Q: What does PBEsol give for a neutral Ge vacancy in Hf₂GeAs₃ (P4̄m2, No. 115) (24-atom supercell)?
A: The DOS within ~0.4 eV of E_F is 0.305 states/eV per atom.

Task: estimate the PBEsol result for Zn substituting for Fe in Nb2Fe3Co (P63/mmc) (1 in 18).
Answer: DOS within ~0.4 eV of E_F 1.300 states/eV per atom, spin polarization P close to the Fermi level 4.13 %, M_tot per cell 13.52 μ_B and largest atomic spin magnetic moment 1.154 μ_B

Task: estimate the HSE06 result for a neutral Ga vacancy (11-fold site) in YZnGa5 (P4/mmm) (28-atom cell).
Answer: DOS within ~0.4 eV of E_F 0.304 states/eV per atom

Task: estimate the PBEsol result for Cr4BC (I422).
Answer: DOS within ~0.4 eV of E_F 0.839 states/eV per atom and alloy formation enthalpy from the I4/mcm parent compounds Cr₂B and Cr₂C 0.903 meV per atom

Q: What does PBEsol give for a Ni dopant on a Pt site (site 4 of 4) in V₂Pt₉Au (P4/mmm, No. 123) (site fraction 1/18)?
A: The DOS within ~0.4 eV of E_F is 1.008 states/eV per atom, the spin polarization P close to the Fermi level is 18.79 % and the largest atomic spin magnetic moment is 0.578 μ_B.

Task: estimate the r2SCAN+rVV10 result for a Sn dopant on a Cr site in Z phase (NbCrN) (site fraction 1/8).
Answer: DOS within ~0.4 eV of E_F 0.413 states/eV per atom

Q: What does PBEsol give for a neutral H interstitial in Hf₄PdCu (P4/mmm, No. 123) (54-atom supercell)?
A: The DOS within ~0.4 eV of E_F is 0.623 states/eV per atom.

Task: estimate the r2SCAN+SOC result for a Cu dopant on an Ir site (site 2 of 2) in VMoIr₆ (P6̄m2, No. 187) (16.7% Cu-doped).
Answer: DOS within ~0.4 eV of E_F 0.660 states/eV per atom

Q: What does AM05 give for Sc6SnPbS (P3m1)?
A: The DOS within ~0.4 eV of E_F is 1.134 states/eV per atom.

Q: What does r2SCAN give for Ti4MnSe8 (R-3m)?
A: The DOS within ~0.4 eV of E_F is 0.489 states/eV per atom, the spin polarization P close to the Fermi level is -8.91 % and the largest atomic spin magnetic moment is 4.137 μ_B.

Q: What does vdW-DF-cx give for a neutral Ta-on-Si antisite defect (site 7 of 7) in TaSi₇C₈ (Cm, No. 8) (32-atom supercell)?
A: The DOS within ~0.4 eV of E_F is 0.239 states/eV per atom.

Q: What does BEEF-vdW give for a Ta dopant on an Y site in C15 YCo₂ (site fraction 1/8)?
A: The DOS within ~0.4 eV of E_F is 1.214 states/eV per atom, the spin polarization P close to the Fermi level is -50.18 %, the M_tot per cell is 13.66 μ_B and the largest atomic spin magnetic moment is 1.122 μ_B.

Q: What does r2SCAN give for an Ir dopant on a Ru site in Ru₂FeAl (R3̄m, No. 166) (site fraction 1/16)?
A: The DOS within ~0.4 eV of E_F is 0.529 states/eV per atom, the M_tot per cell is 0.093 μ_B and the largest atomic spin magnetic moment is 3.097 μ_B.

Q: What does LDA give for Mo2As3 (C2/m)?
A: The DOS within ~0.4 eV of E_F is 0.446 states/eV per atom.

Q: What does PBEsol give for O substituting for N in Y9In3N2 (P-3m1) (1 in 4)?
A: The DOS within ~0.4 eV of E_F is 0.694 states/eV per atom.

Q: What does r2SCAN give for a W dopant on a Sb site (site 2 of 2) in In₄Sb₃Se (I4̄2m, No. 121) (site fraction 1/12)?
A: The DOS within ~0.4 eV of E_F is 0.282 states/eV per atom.